interstitial H near the interface of amorphous Al2O3 on amorphous InGaZn4O7, 1.2 Å into the amorphous InGaZn4O7 from interface 1, bonded to 1 O at charge +1, bonded to 1 In at charge -1 | HISS (remark: one site in one model; one charge is only metastable; its depth differs with its charge; the same calculation in HSE06 missed its lab check) | transition level above valence band of amorphous InGaZn4O7 (+1/0): 5.72 eV
H_i near the a-HfO2/a-InGaZn4O7 interface, 2.7 Å from interface 1 in a-HfO2, bonded to 1 O for q = +1 and to 1 Ga + 1 Zn for q = -1 | HSE06 (remark: one site in one model; one charge is only metastable; this method missed its lab check) | transition level above valence band of amorphous InGaZn4O7 (+1/0): 5.77 eV | transition level below conduction band of amorphous InGaZn4O7 (+1/0): -3.29 eV | transition level above valence band of amorphous HfO2 (+1/0): 5.55 eV | transition level below conduction band of amorphous HfO2 (+1/0): 0.01 eV